Calculated properties

rev-vdW-DF2//r2SCAN+rVV10 predicts that a neutral B atom on Ga's site in clean GaAs(001) with the c(4×4)β reconstruction (periodic surface cell, 1.28 nm²) (remark: r2SCAN+rVV10 missed its lab check) has a segregation energy from the ninth to the third atomic layer (negative if favourable) of -0.70 eV, a segregation energy, atomic layer 9 → atomic layer 5 (negative values favor segregation) of -0.07 eV and a segregation energy from the ninth to the seventh atomic layer (negative if favourable) of -0.06 eV. r2SCAN+rVV10 gives a neutral O atom on P's site in H-covered 2×2 InP(001) surface (dimers with one H each, 1.39 nm² simulation cell) (remark: this method missed its lab check) a segregation energy from the ninth to the third atomic layer (negative if favourable) of -0.60 eV, a segregation energy, atomic layer 9 → atomic layer 5 (negative values favor segregation) of -0.07 eV and a segregation energy from the ninth to the seventh atomic layer (negative if favourable) of -0.11 eV.